{"compound": "Ga on Hf's site near the interface of amorphous HfO2 on amorphous InGaZn4O7", "system": "0.7 Å into the amorphous HfO2 from interface 1, at a site bonded to 5 O", "method": "HSE", "remark": "one site in one model; this method missed its lab check", "transition level above valence band of amorphous InGaZn4O7 (+1/-1) [eV]": 1.29, "transition level below conduction band of amorphous InGaZn4O7 (+1/-1) [eV]": 1.19, "transition level above valence band of amorphous HfO2 (+1/-1) [eV]": 1.01, "transition level below conduction band of amorphous HfO2 (+1/-1) [eV]": 4.54}
{"compound": "H-decorated O vacancy near the interface of amorphous Al₂O₃ on amorphous InGaZn₄O₇", "system": "a-Al₂O₃ side of interface 1, d = 0.7 Å", "method": "TASK", "remark": "one site in one model; one charge is only metastable; the passivant doesn't stay bonded at the defect; includes a wider rearrangement of the stack; its depth differs with its charge; the same calculation in HSE06 missed its lab check", "transition level above valence band of amorphous InGaZn4O7 (+3/+2) [eV]": 4.07, "transition level above valence band of amorphous InGaZn4O7 (+2/+1) [eV]": -0.07}